Calculated properties

1. Aurivillius-phase barium bismuth tantalate (I4/mmm): r²SCAN Ba 5p orbital occupancy per atom 5.9, centre of gravity of the occupied Ba 5p states with respect to the top of the valence band -10.03 eV, Bi 6s orbital occupancy per atom 1.8, centre of gravity of the occupied Bi 6s states with respect to the top of the valence band -8.85 eV, Bi 6p orbital occupancy per atom 1.3, centre of gravity of the occupied Bi 6p states with respect to the top of the valence band -3.74 eV
2. InMg₂Pd₃Y₃ (Amm2): r²SCAN In 5p orbital occupancy per atom 2.6, EF-referenced center of mass of the occupied In 5p partial DOS -2.39 eV
3. Ni2PtP (Cmcm): r²SCAN Ni 3d orbital occupancy per atom 8.9, EF-referenced center of mass of the occupied Ni 3d partial DOS -2.15 eV, Pt 5d orbital occupancy per atom 8.9, EF-referenced center of mass of the occupied Pt 5d partial DOS -3.83 eV, P 3p orbital occupancy per atom 3.7, EF-referenced center of mass of the occupied P 3p partial DOS -6.38 eV
4. Gd₃Sn₇ (Cmmm): r²SCAN Gd 5d orbital occupancy per atom 2.4, EF-referenced center of mass of the occupied Gd 5d partial DOS -2.37 eV, Gd 4f orbital occupancy per atom 7.0, EF-referenced center of mass of the occupied Gd 4f partial DOS -5.58 eV, Sn 5s orbital occupancy per atom 1.4, EF-referenced center of mass of the occupied Sn 5s partial DOS -7.18 eV
5. BaMg₂Zn₂ (I4/mmm): r²SCAN Ba 5p orbital occupancy per atom 6.0, EF-referenced center of mass of the occupied Ba 5p partial DOS -13.73 eV, Zn 3d orbital occupancy per atom 10, EF-referenced center of mass of the occupied Zn 3d partial DOS -7.31 eV
6. Nb2VSb (P42/mmc): r²SCAN Nb 4d orbital occupancy per atom 4.5, EF-referenced center of mass of the occupied Nb 4d partial DOS -2.06 eV, V 3d orbital occupancy per atom 4.0, EF-referenced center of mass of the occupied V 3d partial DOS -1.29 eV, Sb 5s orbital occupancy per atom 1.4, EF-referenced center of mass of the occupied Sb 5s partial DOS -10.70 eV
7. Cr₂O₁₂Se₄Sr (P2/m): r2SCAN+U Cr 3d orbital occupancy per atom 4.1, centre of gravity of the occupied Cr 3d states with respect to the top of the valence band -2.08 eV, Se 4p orbital occupancy per atom 2.1, centre of gravity of the occupied Se 4p states with respect to the top of the valence band -5.23 eV, O 2p orbital occupancy per atom 4.9, centre of gravity of the occupied O 2p states with respect to the top of the valence band -3.22 eV
8. YbPtGe2 (Immm): r²SCAN Yb 5d orbital occupancy per atom 1.9, EF-referenced center of mass of the occupied Yb 5d partial DOS -4.22 eV, Yb 4f orbital occupancy per atom 13.7, EF-referenced center of mass of the occupied Yb 4f partial DOS -0.32 eV, Pt 5d orbital occupancy per atom 8.9, EF-referenced center of mass of the occupied Pt 5d partial DOS -4.20 eV
9. ordered CdGe₀.₅Si₀.₅As₂ (I4̄): r2SCAN+rVV10 As 4s orbital occupancy per atom 1.7, centre of gravity of the occupied As 4s states with respect to the top of the valence band -10.93 eV, As 4p orbital occupancy per atom 4.0, centre of gravity of the occupied As 4p states with respect to the top of the valence band -2.83 eV
10. BiMgO₆Ru (P3̄1c): r²SCAN Bi 6s orbital occupancy per atom 1.1, centre of gravity of the occupied Bi 6s states with respect to the top of the valence band -9.18 eV, Bi 6p orbital occupancy per atom 1.1, centre of gravity of the occupied Bi 6p states with respect to the top of the valence band -4.80 eV, Ru 4d orbital occupancy per atom 5.5, centre of gravity of the occupied Ru 4d states with respect to the top of the valence band -4.29 eV
11. C12H10Cl2N2S2 (Cc): r2SCAN+rVV10 C 2p orbital occupancy per atom 2.7, centre of gravity of the occupied C 2p states with respect to the top of the valence band -5.29 eV, H 1s orbital occupancy per atom 0.6, centre of gravity of the occupied H 1s states with respect to the top of the valence band -6.81 eV, N 2p orbital occupancy per atom 4.0, centre of gravity of the occupied N 2p states with respect to the top of the valence band -5.75 eV
12. ammonium lithium monofluorophosphate (P2₁/c): r2SCAN+rVV10 H 1s orbital occupancy per atom 0.5, centre of gravity of the occupied H 1s states with respect to the top of the valence band -6.86 eV, F 2p orbital occupancy per atom 5.6, centre of gravity of the occupied F 2p states with respect to the top of the valence band -4.76 eV
13. NiP₃Si₃ (P2₁): r²SCAN Ni 3d orbital occupancy per atom 8.8, EF-referenced center of mass of the occupied Ni 3d partial DOS -3.45 eV, Si 3p orbital occupancy per atom 2.6, P 3p orbital occupancy per atom 3.6, EF-referenced center of mass of the occupied P 3p partial DOS -5.05 eV
14. CeN₃P (Cmcm): r²SCAN N 2p orbital occupancy per atom 4.1, centre of gravity of the occupied N 2p states with respect to the top of the valence band -2.50 eV
15. BaTeF6 (Fdd2): r²SCAN F 2p orbital occupancy per atom 5.7, centre of gravity of the occupied F 2p states with respect to the top of the valence band -2.56 eV
16. EuKS₄Si (P2₁): r²SCAN S 3p orbital occupancy per atom 4.7, centre of gravity of the occupied S 3p states with respect to the top of the valence band -1.83 eV
17. AlFePtRu (F4̄3m): r²SCAN Fe 3d orbital occupancy per atom 6.4, EF-referenced center of mass of the occupied Fe 3d partial DOS -4.13 eV, Ru 4d orbital occupancy per atom 7.6, EF-referenced center of mass of the occupied Ru 4d partial DOS -2.92 eV, Pt 5d orbital occupancy per atom 9.0, EF-referenced center of mass of the occupied Pt 5d partial DOS -4.77 eV
18. CeK₂O₁₅Ta₅ (P4/mbm): r2SCAN+U K 3p orbital occupancy per atom 6.0, centre of gravity of the occupied K 3p states with respect to the top of the valence band -13.38 eV, Ce 5d orbital occupancy per atom 1.1, centre of gravity of the occupied Ce 5d states with respect to the top of the valence band -4.65 eV, Ce 4f orbital occupancy per atom 1.2, centre of gravity of the occupied Ce 4f states with respect to the top of the valence band -0.29 eV
19. Ag₅Au₆Sb (Immm): r²SCAN Sb 5p orbital occupancy per atom 3.6, EF-referenced center of mass of the occupied Sb 5p partial DOS -4.04 eV
20. BeCl₄Li₂ (Pnma): r²SCAN Cl 3p orbital occupancy per atom 5.5, centre of gravity of the occupied Cl 3p states with respect to the top of the valence band -1.39 eV
21. As₄Ba₂CaIn₂ (C2/m): r2SCAN+rVV10 Ba 5p orbital occupancy per atom 6.0, centre of gravity of the occupied Ba 5p states with respect to the top of the valence band -13.76 eV, In 5s orbital occupancy per atom 1.1, centre of gravity of the occupied In 5s states with respect to the top of the valence band -6.42 eV, In 5p orbital occupancy per atom 1.8, As 4s orbital occupancy per atom 1.7
22. RhPdBi6 (C2/m): r2SCAN+rVV10 Rh 4d orbital occupancy per atom 8.4, EF-referenced center of mass of the occupied Rh 4d partial DOS -2.70 eV, Pd 4d orbital occupancy per atom 9.2, EF-referenced center of mass of the occupied Pd 4d partial DOS -3.74 eV, Bi 6s orbital occupancy per atom 1.8, EF-referenced center of mass of the occupied Bi 6s partial DOS -11.09 eV
23. B₄LaRu₄ (P4₂/n): r²SCAN La 5d orbital occupancy per atom 2.0, EF-referenced center of mass of the occupied La 5d partial DOS -2.85 eV, La 4f orbital occupancy per atom 0.2, EF-referenced center of mass of the occupied La 4f partial DOS -1.86 eV, Ru 4d orbital occupancy per atom 7.1, EF-referenced center of mass of the occupied Ru 4d partial DOS -2.95 eV
24. GeOSY₃ (P2₁/m): r²SCAN O 2p orbital occupancy per atom 4.9, EF-referenced center of mass of the occupied O 2p partial DOS -5.53 eV, S 3p orbital occupancy per atom 4.7, EF-referenced center of mass of the occupied S 3p partial DOS -4.94 eV
25. Ba₂MgO₆Sb (Fm3̄m): r²SCAN Ba 5p orbital occupancy per atom 5.9, EF-referenced center of mass of the occupied Ba 5p partial DOS -10.08 eV, Sb 5s orbital occupancy per atom 0.6, EF-referenced center of mass of the occupied Sb 5s partial DOS -7.36 eV, Sb 5p orbital occupancy per atom 1.0, EF-referenced center of mass of the occupied Sb 5p partial DOS -4.10 eV
26. AgOSc₂Y (P4/mmm): r²SCAN Y 4d orbital occupancy per atom 2.2, EF-referenced center of mass of the occupied Y 4d partial DOS -1.86 eV, Sc 3d orbital occupancy per atom 1.8, EF-referenced center of mass of the occupied Sc 3d partial DOS -1.53 eV, Ag 4d orbital occupancy per atom 9.7, EF-referenced center of mass of the occupied Ag 4d partial DOS -4.82 eV
27. Sn(SO₄)₂·2H₂O (P2₁/c): r2SCAN+rVV10 Sn 5s orbital occupancy per atom 0.6, centre of gravity of the occupied Sn 5s states with respect to the top of the valence band -8.63 eV, Sn 5p orbital occupancy per atom 1.0, centre of gravity of the occupied Sn 5p states with respect to the top of the valence band -6.15 eV, H 1s orbital occupancy per atom 0.4, centre of gravity of the occupied H 1s states with respect to the top of the valence band -7.31 eV
28. Ag₃Au₃Sn₂ (C2/m): r²SCAN Ag 4d orbital occupancy per atom 9.8, EF-referenced center of mass of the occupied Ag 4d partial DOS -4.95 eV, Au 5d orbital occupancy per atom 9.7, EF-referenced center of mass of the occupied Au 5d partial DOS -4.64 eV, Sn 5s orbital occupancy per atom 1.7, EF-referenced center of mass of the occupied Sn 5s partial DOS -7.15 eV
29. IrRu₂V₅ (I4/mmm): r²SCAN V 3d orbital occupancy per atom 3.9, EF-referenced center of mass of the occupied V 3d partial DOS -2.35 eV, Ru 4d orbital occupancy per atom 7.3, EF-referenced center of mass of the occupied Ru 4d partial DOS -3.54 eV, Ir 5d orbital occupancy per atom 7.8, EF-referenced center of mass of the occupied Ir 5d partial DOS -4.47 eV
30. CuHg₂I₆Rb (P1): r2SCAN+rVV10 I 5p orbital occupancy per atom 5.5, centre of gravity of the occupied I 5p states with respect to the top of the valence band -2.33 eV
31. BCaNRh (P4/nmm): r²SCAN Rh 4d orbital occupancy per atom 8.3, EF-referenced center of mass of the occupied Rh 4d partial DOS -2.42 eV, B 2p orbital occupancy per atom 2.1, EF-referenced center of mass of the occupied B 2p partial DOS -4.33 eV, N 2p orbital occupancy per atom 4.4, EF-referenced center of mass of the occupied N 2p partial DOS -3.11 eV
32. LaSi₂Zn (I4₁/amd): r²SCAN La 5d orbital occupancy per atom 2.5, EF-referenced center of mass of the occupied La 5d partial DOS -2.83 eV, La 4f orbital occupancy per atom 0.2, EF-referenced center of mass of the occupied La 4f partial DOS -1.66 eV, Zn 3d orbital occupancy per atom 9.9, EF-referenced center of mass of the occupied Zn 3d partial DOS -7.94 eV